Computed values

Within LDA, UAs (Pm-3m) is found to have a density of states within about 0.4 eV of the Fermi level of 2.562 states/eV per atom, a spin polarisation near the Fermi level of 70.85 % and a largest spin moment on one atom of 2.042 μB. In the lab, UAs (Fm-3m) shows an ordered moment of 1.89 μB (for U).